formula  case  theory  remark  result
interstitial O near the a-Al2O3/a-InGa3Zn2O8 interface  at a depth of 3.6 Å in amorphous Al2O3 from interface 1, bonded to 1 Al + 1 O for q = +1 and to 4 Al for q = -2  HSE06  one site in one model; this method missed its lab check  isotropic O-17 hyperfine coupling of the atom with the most spin (charge state +1) -52.3 MHz
zinc on the silicon site near the interface of a-SiO2 on a-InGaZnO4  4-coordinated site (all O) in amorphous SiO2, 2.3 Å away from interface 1  HSE06  one site in one model; this method missed its lab check  isotropic O-17 hyperfine coupling of the atom with the most spin (charge state +1) -44.0 MHz
interstitial O near the interface of SiO2 on the polar faces of GaN  6.2 Å into the amorphous SiO2 from interface 1, the Ga face, (0001), of GaN against SiO2, bonded to 1 O + 1 Si at charge +1, bonded to 1 Ga + 1 Si at charge -2  HSE06  one site in one model; its depth differs with its charge; this method missed its lab check  isotropic O-17 hyperfine coupling of the atom with the most spin (charge state -1) -46.3 MHz
interstitial H near the a-Y2O3/a-SiO2 interface  d = 3.8 Å from interface 1 into a-Y2O3, bonding: 1 O (q = +2), 3 Y (q = -1)  HSE06  one site in one model; a charge may be bound only by the small cell; its depth differs with its charge; this method missed its lab check  isotropic O-17 hyperfine coupling of the atom with the most spin (charge state +2) -57.1 MHz
near-interfacial V_O defect (neighbor substitution: 2 Hf → 2 Al) in the all-amorphous HfO2/In2O3 heterostructure  2.0 Å deep in a-HfO2, measured from interface 1  HSE06  one site in one model; this method missed its lab check  isotropic O-17 hyperfine coupling of the atom with the most spin (charge state +1) -41.3 MHz
interstitial O near the a-Al2O3/a-InGaZn4O7 interface  4.3 Å into the amorphous InGaZn4O7 from interface 1, bonded to 1 Ga + 1 In + 2 Zn at charge 0, bonded to 2 Al + 1 In + 1 Zn at charge -2  HSE06  one site in one model; its depth differs with its charge; this method missed its lab check  isotropic O-17 hyperfine coupling of the atom with the most spin (charge state -1) -60.7 MHz